Simulation summary

[SevenNet-l3i5 (machine-learned potential)] NbZr2TiN4 (space group No. 25): Voigt–Reuss–Hill shear modulus = 139.8 GPa, Young's modulus (Voigt–Reuss–Hill average) = 356.3 GPa, VRH Poisson's ratio = 0.274, aggregate compressional wave velocity VP = 7.987 km s⁻¹, speed of sound (shear waves, polycrystal) = 4.456 km s⁻¹, elastic Debye temperature θD = 660.6 K
[PET-OMAD-S+D3(BJ) (machine-learned potential)] LaAlSb2S6 (space group No. 160): Voigt–Reuss–Hill shear modulus = 7.46 GPa, Young's modulus (Voigt–Reuss–Hill average) = 21.25 GPa, second-order elastic constant C11 = 70.11 GPa, second-order elastic constant C12 = 66.15 GPa, second-order elastic constant C13 = 26.36 GPa, second-order elastic constant C33 = 59.52 GPa
[PET-OMat-S (machine-learned potential)] BaTl2As2 (space group No. 166): Voigt–Reuss–Hill shear modulus = 18.67 GPa, Young's modulus (Voigt–Reuss–Hill average) = 46.55 GPa, second-order elastic constant C11 = 59.94 GPa, second-order elastic constant C12 = 12.64 GPa, second-order elastic constant C13 = 18.30 GPa, second-order elastic constant C33 = 57.54 GPa
[SevenNet-l3i5 (machine-learned potential)] AgYAl4 (space group No. 71) (remark: doubtful: it relaxed to a cell whose proportions differ from the given one's by over 8%): Voigt–Reuss–Hill shear modulus = 24.24 GPa, Young's modulus (Voigt–Reuss–Hill average) = 65.03 GPa, VRH Poisson's ratio = 0.341, aggregate compressional wave velocity VP = 4.883 km s⁻¹, speed of sound (shear waves, polycrystal) = 2.396 km s⁻¹, elastic Debye temperature θD = 295.3 K
[PET-OMat-S (machine-learned potential)] InAl5 (space group No. 47) (remark: doubtful: it relaxed to a cell whose proportions differ from the given one's by over 8%): Voigt–Reuss–Hill shear modulus = 14.86 GPa, Young's modulus (Voigt–Reuss–Hill average) = 40.95 GPa, VRH Poisson's ratio = 0.378, aggregate compressional wave velocity VP = 4.519 km s⁻¹, speed of sound (shear waves, polycrystal) = 2.002 km s⁻¹, elastic Debye temperature θD = 253.7 K
[SevenNet-0+D3(BJ) (machine-learned potential)] In2AlGaSbAs3 (space group Cm): Voigt–Reuss–Hill shear modulus = 19.36 GPa, Young's modulus (Voigt–Reuss–Hill average) = 51.92 GPa, VRH Poisson's ratio = 0.341, Vickers hardness (empirical model) = 2.924 GPa, aggregate compressional wave velocity VP = 3.938 km s⁻¹, speed of sound (shear waves, polycrystal) = 1.935 km s⁻¹
[SevenNet-l3i5 (machine-learned potential)] TiNi4Pt (space group No. 216): Voigt–Reuss–Hill shear modulus = 86.31 GPa, Young's modulus (Voigt–Reuss–Hill average) = 229.9 GPa, second-order elastic constant C11 = 324.1 GPa, second-order elastic constant C12 = 179.9 GPa, second-order elastic constant C44 = 97.36 GPa, VRH Poisson's ratio = 0.332
[EAM (force field)] MoPt2Au2 (space group No. 164): Voigt–Reuss–Hill shear modulus = 32.14 GPa, Young's modulus (Voigt–Reuss–Hill average) = 91.11 GPa, second-order elastic constant C11 = 238.9 GPa, second-order elastic constant C12 = 173.2 GPa, second-order elastic constant C13 = 142.4 GPa, second-order elastic constant C33 = 264.5 GPa